Computed values

compound & symmetry & expt. & theory & remark & net spin moment [μ_B/atom] \\
\hline
Fe1 Ge7 Mn8 N16 & P2 & - & r²SCAN & - & 0.12 \\
Cs2 N4 O3 & Pmc2$_1$ & - & r2SCAN+rVV10 & - & 0.00 \\
RbAlTe2 & I4/mcm & - & r2SCAN+rVV10 & - & 0.00 \\
chromium dioxide (CrO$_2$) & Cmcm & CrO2 (tetragonal, P42/mnm): saturation moment per atom 0.667 μB (low temperature) & r2SCAN+U & - & 0.00 \\
B4 Dy1 Fe1 & P2/m & - & r²SCAN & 4f moments left out; the magnetic order is undecided & 0.08 \\
Au5 Sc4 Zr1 & C2/m & - & revTPSS & - & 0.00 \\
Br12 Cs1 Ge4 H12 N3 & R3 & - & r2SCAN+rVV10 & - & 0.00 \\
Bi5 Cl24 Li5 Pb1 Zn1 & I$\bar{4}$ & - & r2SCAN+rVV10 & - & 0.00 \\
Be4 Cu1 Mg1 & F$\bar{4}$3m & - & GGA-PBEsol & - & 0.00 \\
La1 N1 O5 Ta2 & P4/mmm & - & r²SCAN & - & 0.00 \\
Dy1 O4 Sr3 & C2/m & - & r2SCAN+rVV10 & 4f moments left out & 0.00 \\
Al1 Cu2 Fe1 O4 & P2/c & - & r2SCAN+U & - & 0.00 \\